Crystal, Space group, Functional, Remark, Result
rhombohedral NiGeO3, "R-3, #148", HSEsol, -, single-crystal elastic constant C44 102.3 GPa; maximum local spin moment 1.730 μB; ν_H 0.291; polycrystalline longitudinal sound velocity 7.753 km/s; aggregate shear-wave velocity V_S 4.210 km/s; elastic Debye temperature θ_D 664.2 K
cubic NaMgSb, "F-43m, #216", PBEsol, -, single-crystal elastic constant C44 20.80 GPa; ν_H 0.246; polycrystalline longitudinal sound velocity 4.279 km/s; aggregate shear-wave velocity V_S 2.484 km/s; elastic Debye temperature θ_D 271.5 K
tetragonal VTaAl6, "P4/mmm, #123", PET-MAD-S 1.6 (machine-learned potential), -, single-crystal elastic constant C44 103.7 GPa; ν_H 0.183; polycrystalline longitudinal sound velocity 7.032 km/s; aggregate shear-wave velocity V_S 4.380 km/s; elastic Debye temperature θ_D 582.4 K
trigonal CdZn5S4Se2, "P3m1, #156", MACE-MPA-0+D3(BJ) (machine-learned potential), -, single-crystal elastic constant C44 19.83 GPa; ν_H 0.339; polycrystalline longitudinal sound velocity 4.644 km/s; aggregate shear-wave velocity V_S 2.292 km/s; elastic Debye temperature θ_D 276.1 K
CdIn4P4S, R3m, PET-OMAD-S (machine-learned potential), -, single-crystal elastic constant C44 24.33 GPa; ν_H 0.300; polycrystalline longitudinal sound velocity 4.573 km/s; aggregate shear-wave velocity V_S 2.446 km/s; elastic Debye temperature θ_D 276.9 K
tetragonal AgCuMgSiTe4, "I-4, #82", PET-OMat-S (machine-learned potential), -, single-crystal elastic constant C44 23.90 GPa; ν_H 0.323; polycrystalline longitudinal sound velocity 3.611 km/s; aggregate shear-wave velocity V_S 1.845 km/s; elastic Debye temperature θ_D 197.9 K
trigonal In2AlNAs2, "P3m1, #156", PET-MAD-S 1.6 (machine-learned potential), -, single-crystal elastic constant C44 28.47 GPa; ν_H 0.303; empirically estimated Vickers hardness 5.181 GPa; polycrystalline longitudinal sound velocity 4.769 km/s; aggregate shear-wave velocity V_S 2.534 km/s; elastic Debye temperature θ_D 301.9 K
hexagonal Ti6AgGa, "P-6m2, #187", PBEsol, -, single-crystal elastic constant C44 42.88 GPa; ν_H 0.344; polycrystalline longitudinal sound velocity 5.565 km/s; aggregate shear-wave velocity V_S 2.713 km/s; elastic Debye temperature θ_D 359.0 K
trigonal KLiCdS2, "P3m1, #156", PET-MAD-S 1.6 (machine-learned potential), -, single-crystal elastic constant C44 21.91 GPa; ν_H 0.265; polycrystalline longitudinal sound velocity 4.498 km/s; aggregate shear-wave velocity V_S 2.544 km/s; elastic Debye temperature θ_D 295.1 K
tetragonal LaYAgMg, "P4mm, #99", PET-MAD-S 1.6 (machine-learned potential), doubtful: it relaxed to a cell whose proportions differ from the given one's by over 8%, single-crystal elastic constant C44 26.47 GPa; ν_H 0.323; polycrystalline longitudinal sound velocity 3.534 km/s; aggregate shear-wave velocity V_S 1.806 km/s; elastic Debye temperature θ_D 199.7 K
In4GaAs3Sb2, R3m, optB88-vdW, -, single-crystal elastic constant C44 19.18 GPa; ν_H 0.298; empirically estimated Vickers hardness 3.026 GPa; polycrystalline longitudinal sound velocity 3.648 km/s; aggregate shear-wave velocity V_S 1.957 km/s; elastic Debye temperature θ_D 205.7 K
tetragonal BeAg2SnTe4, "I-42m, #121", PET-OMAD-S (machine-learned potential), -, single-crystal elastic constant C44 20.54 GPa; ν_H 0.357; polycrystalline longitudinal sound velocity 3.337 km/s; aggregate shear-wave velocity V_S 1.572 km/s; elastic Debye temperature θ_D 170.6 K